| Crystal | Symmetry | Case | Theory | Remark | Result |
|---|---|---|---|---|---|
| HfSSe | - | isolated sheet, two layers, parallel, S over Hf | LDA | doubtful | ionization energy 5.83 eV |
| orthorhombic Cd₃STe₂ | Imm2 | - | PET-OMAD-S+D3(BJ) (machine-learned potential) | - | volume 29.7 Å³ per atom |
| WTe2 | - | sheet, two layers, parallel, Te over Te | rev-vdW-DF2 | - | lattice constant a 3.532 Å; mean distance to the nearest neighbour 2.735 Å; height between the outermost atoms 11.47 Å; spacing of the two layers' centres 7.826 Å |
| BaSrZn2N2F2 | P4mm | 1 + 1 superlattice | PET-MAD-S 1.6 (machine-learned potential) | - | elastic Debye temperature 287.9 K |